shorted metal-ferroelectric-metal structure of Pca2_1 Hf0.5Zr0.5O2(001) with O-terminated RuO2(100) as top and bottom electrodes, 8 cation planes thick, ordered alloy, rutile RuO2 strained to fit the film, abrupt single-domain model, polarization counted from cubic fluorite, with 1/2 O added and 1/2 H added for each outermost cation at its top interface, polarized toward the top interface
functional: r2SCAN+rVV10
remark: not checked against measurements
out-of-plane polarization Pz of the film's central structure, evaluated at zero field with cubic fluorite as the reference: 57.5 μC/cm²
out-of-plane strain εzz in the middle of the film (vs. bulk at the same in-plane lattice constants): -0.6 %
mean out-of-plane polar shift between the cation and anion sublattices in the bulk: 0.29 angstrom